Compound	Symmetry	Case	Method	Remark	Surface energy [J/m2]
ordered Ba0.875Sr0.125TiO3 (110)	No. 107	-	r²SCAN	-	1.33
L21 ScNi2Ga (331)	-	no spin	r²SCAN	-	1.68
GdYV2O8 (100)	No. 119	-	r2SCAN+U	-	0.63
ZrFe3 (211)	No. 221	-	r²SCAN	perhaps lowered by a distortion	1.61
Cu2ZnGeTe2S2 (11-2)	No. 1	-	r2SCAN+rVV10	may be polar	0.59
Lu3CuO6 (012)	No. 2	-	r2SCAN+U	-	1.25
ZrNbFe4	F-43m	(331) surface	r²SCAN	-	2.61
La2ZnMnO6	R-3	(10-14) surface	r²SCAN	-	1.19
Mn2FeSn3 (110)	No. 65	-	r²SCAN	-	1.06
Sc2HfS4 (010)	No. 65	-	r²SCAN	-	0.57
Tl2Cu2ZrTe4 (40-3)	No. 12	-	r²SCAN	-	0.20
Bi10Se3	R-3m	(0001) surface	r2SCAN+rVV10	-	0.26
C15 Laves phase BaRh2 (311)	-	-	r²SCAN	-	0.94
Pd2In (001)	No. 62	-	r²SCAN	-	1.33
Sr3Ga8 (015)	No. 71	-	r²SCAN	-	0.85
Cd6RhO8 (100)	No. 225	-	r²SCAN	-	0.84
NbOsB (011)	No. 55	-	r²SCAN	-	3.57
Sn6S5	C2/m	(131) surface	r2SCAN+rVV10	-	0.25
Sr2Cu15Zn2 (0001)	No. 166	-	r²SCAN	-	1.19
MnPd3Ge2	Pmc21	(121) surface	r²SCAN	-	1.12
cubic perovskite SrNbO3	Pm-3m	(211) surface	r²SCAN	-	1.48
K2LiVO4 (110)	No. 12	-	r²SCAN	-	0.31
LiGdCuTe4	P4/nmm	(001) surface	r²SCAN	-	0.05
LaYO2(O2)	Cm	(001) surface	r²SCAN	-	0.95